First-principles data

orthorhombic barium iodide (001) surface, 5.4 Å thick film by PBE -> surface energy 0.03 J/m²